- CuTbPbSe<sub>3</sub> (Pnma, orthorhombic): r2SCAN+rVV10 crystal density 7.71 g/cc, formation energy with respect to competing phases -7 meV per atom [expt.: CuTbPbSe3 (orthorhombic): density 7.651 g/cm³ (calculated from X-ray cell)]
- ZnNa<sub>2</sub>Ge<sub>2</sub>S<sub>6</sub> (Cc, monoclinic): r2SCAN crystal density 2.91 g/cc, formation energy with respect to competing phases -3 meV per atom, cohesive energy per atom 3.50 eV atom⁻¹ [expt.: density 2.947 g/cm³ (monoclinic, calculated from X-ray cell)]
- Cd<sub>5</sub>OS<sub>4</sub> (I-4, tetragonal): r2SCAN+D4 crystal density 5.11 g/cc, formation energy with respect to competing phases 42 meV per atom
- Co<sub>4</sub>Fe<sub>3</sub> (I4/mmm, tetragonal): r2SCAN crystal density 8.48 g/cc, formation energy with respect to competing phases 113 meV per atom, cohesive energy per atom 4.78 eV atom⁻¹, total density of states (TDOS) at E<sub>F</sub> 0.78 per eV per atom
- Gd<sub>2</sub>SrO<sub>4</sub> (Pnma, orthorhombic): r2SCAN crystal density 7.31 g/cc, formation energy with respect to competing phases -1 meV per atom, cohesive energy per atom 6.54 eV atom⁻¹
- Ta<sub>16</sub>Al<sub>7</sub>SbO<sub>48</sub> (Fmmm, orthorhombic): r2SCAN crystal density 8.45 g/cc, formation energy with respect to competing phases 112 meV per atom, cohesive energy per atom 7.01 eV atom⁻¹
- Sc4In2O9 (P-3c1): r2SCAN crystal density 5.09 g/cc, formation energy with respect to competing phases 45 meV per atom, cohesive energy per atom 6.23 eV atom⁻¹
- HfNiPb (F-43m), no spin: r2SCAN crystal density 12.62 g/cc, cohesive energy per atom 5.01 eV atom⁻¹
- Ag<sub>3</sub>CsTe<sub>2</sub> (C2/m, monoclinic): r2SCAN+rVV10 crystal density 6.68 g/cc, formation energy with respect to competing phases -22 meV per atom, cohesive energy per atom 3.01 eV atom⁻¹
- CdCu<sub>2</sub>SiSeS<sub>3</sub> (Cm, monoclinic): r2SCAN crystal density 4.64 g/cc, formation energy with respect to competing phases 14 meV per atom, cohesive energy per atom 3.70 eV atom⁻¹
- pseudowollastonite (CaSiO3) (C2/c): r2SCAN crystal density 2.92 g/cc, formation energy with respect to competing phases 17 meV per atom, cohesive energy per atom 6.31 eV atom⁻¹ [expt.: CaSiO3 (wollastonite-Tc, P-1): density 2.916 g/cm³ (calculated from X-ray cell)]
- Bi<sub>3</sub>Pd<sub>2</sub>Ca<sub>3</sub> (Cmcm, orthorhombic): r2SCAN+rVV10 crystal density 7.68 g/cc, formation energy with respect to competing phases 24 meV per atom, cohesive energy per atom 3.72 eV atom⁻¹, total density of states (TDOS) at E<sub>F</sub> 0.31 per eV per atom
- Be<sub>4</sub>CdTe<sub>5</sub> (I-4m2, tetragonal): r2SCAN crystal density 5.23 g/cc, formation energy with respect to competing phases 36 meV per atom, cohesive energy per atom 3.21 eV atom⁻¹
- GaSc<sub>3</sub>O<sub>6</sub> (R-3, rhombohedral): r2SCAN crystal density 4.39 g/cc, formation energy with respect to competing phases 11 meV per atom, cohesive energy per atom 6.60 eV atom⁻¹
- Ta<sub>3</sub>FeLu<sub>12</sub>O<sub>28</sub> (C2, monoclinic): r2SCAN crystal density 9.51 g/cc, formation energy with respect to competing phases 8 meV per atom, cohesive energy per atom 7.15 eV atom⁻¹
- Sc4SiTe3 (P2/c): r2SCAN crystal density 5.02 g/cc, formation energy with respect to competing phases 5 meV per atom, cohesive energy per atom 4.69 eV atom⁻¹, total density of states (TDOS) at E<sub>F</sub> 0.46 per eV per atom
- 2H-tantalum disulfide: r2SCAN+rVV10 crystal density 6.96 g/cc, formation energy with respect to competing phases -12 meV per atom, total density of states (TDOS) at E<sub>F</sub> 0.56 per eV per atom [expt.: density 6.86 g/cm³ (hexagonal)]
- Ag<sub>2</sub>Mg<sub>9</sub>Sr (I4<sub>1</sub>/amd, tetragonal): r2SCAN crystal density 3.08 g/cc, formation energy with respect to competing phases -1 meV per atom, cohesive energy per atom 2.04 eV atom⁻¹, total density of states (TDOS) at E<sub>F</sub> 0.50 per eV per atom
- Os<sub>4</sub>LaGe<sub>6</sub> (I-42m, tetragonal): r2SCAN crystal density 11.17 g/cc, formation energy with respect to competing phases 27 meV per atom, cohesive energy per atom 5.68 eV atom⁻¹, total density of states (TDOS) at E<sub>F</sub> 0.52 per eV per atom
- KNa2NiO2 (I4/mmm): r2SCAN crystal density 3.01 g/cc, cohesive energy per atom 3.44 eV atom⁻¹
- Ce<sub>3</sub>P<sub>2</sub>Te (P-3m1, trigonal): r2SCAN crystal density 5.91 g/cc, formation energy with respect to competing phases -8 meV per atom, cohesive energy per atom 5.30 eV atom⁻¹, total density of states (TDOS) at E<sub>F</sub> 0.34 per eV per atom
- ThGeTe (I4/mmm, tetragonal): r2SCAN crystal density 8.72 g/cc, formation energy with respect to competing phases 10 meV per atom, cohesive energy per atom 5.16 eV atom⁻¹, total density of states (TDOS) at E<sub>F</sub> 0.20 per eV per atom [expt.: ThGeTe (tetragonal): density 8.97 g/cm³ (powder, X-ray density)]
- Ir<sub>4</sub>Ge<sub>5</sub> (P-4c2, tetragonal): r2SCAN crystal density 12.85 g/cc, formation energy with respect to competing phases -49 meV per atom, cohesive energy per atom 5.68 eV atom⁻¹
- SnY<sub>2</sub>Se (I4<sub>1</sub>/amd, tetragonal): r2SCAN crystal density 5.70 g/cc, formation energy with respect to competing phases -4 meV per atom, cohesive energy per atom 4.99 eV atom⁻¹, total density of states (TDOS) at E<sub>F</sub> 0.16 per eV per atom